Sr3SiSe (P3m1) by DFT (PBE) => average electron effective mass 0.20 m0
Zr2HfSiO8 (Pmmm) by r2SCAN meta-GGA => average electron effective mass 0.61 m0
PbCl2 (P42/mnm), on the lattice of CaCl2 by DFT-LDA => average electron effective mass 0.52 m0
NaSc2AuO4 (C2/m) by WC => average electron effective mass 0.68 m0
GaInO3 (R-3), +1% biaxial strain in the (0001) plane, other dimensions held by r2SCAN meta-GGA => average electron effective mass 0.20 m0
NbTiBaLiO6 (F-43m) by WC => average electron effective mass 0.47 m0
BaCd2P2 (P-3m1), +1.6% biaxial strain in the (0001) plane, other dimensions held by DFT-LDA => average electron effective mass 0.13 m0
SnSi2Ge3 (Cc), +1.5% biaxial strain in the (001) plane by r2SCAN meta-GGA => average electron effective mass 0.13 m0
LaYNb2O8 (C2), +1.5% biaxial strain in the (010) plane by DFT (PBEsol) => average electron effective mass 1.24 m0
Mg3SSeTe (Imm2) by DFT (PBE) => average electron effective mass 0.22 m0
SnSiO4 (P21) by DFT-LDA => average electron effective mass 0.59 m0
TiSi7C8 (P3m1) by GFN1-xTB (tight binding) => average electron effective mass 1.70 m0
Sc4InN5 (R-3m) by DFT-LDA => average electron effective mass 0.35 m0
ordered Cd0.5Hg0.5S0.5Te0.5 (Pmm2) by r2SCAN meta-GGA (remark: doubtful: the gap is so narrow that the bands may be inverted) => average electron effective mass 0.03 m0
HfSnO4 (P-421m), +1.5% uniaxial strain along [110] by r²SCAN+rVV10 => average electron effective mass 0.41 m0
Al2BiLaO6 (P-3m1), on the lattice of LaYAl2O6 by DFT (PBE) => average electron effective mass 0.47 m0